{"formula": "Ni₂Al₃", "sg": "P-3m1, trigonal", "case": "Heᵢ center, lowest-energy site, He coordinated by 8 Al and 6 Ni", "xc": "DFT-r2SCAN", "lowest of the three local vibrational mode energies of He (host atoms fixed) [meV]": 58, "energy quantum of the second-highest of the three localised helium vibrations with the host held fixed [meV]": 67, "energy of the highest of the three local vibrational modes of He in a frozen host lattice [meV]": 67}